{"formula": "trigonal Ag2BiIn5Ni2", "sg": "P3m1, no. 156", "xc": "r2SCAN+rVV10", "formation enthalpy [eV/atom]": 0.00}
{"formula": "cubic MgMo5S8", "sg": "F-43m, no. 216", "xc": "r2SCAN+SOC", "formation enthalpy [eV/atom]": -0.76}
{"formula": "orthorhombic GeLa2Lu2OSi", "sg": "Cmmm, no. 65", "xc": "BEEF-vdW", "remark": "doubtful: it includes the strain energy of another functional's geometry", "formation enthalpy [eV/atom]": -1.37}
{"formula": "hexagonal Al2C2Hf3Ta", "sg": "P-6m2, no. 187", "xc": "DFT-HSE06", "remark": "doubtful: it includes the strain energy of another functional's geometry", "formation enthalpy [eV/atom]": -0.79}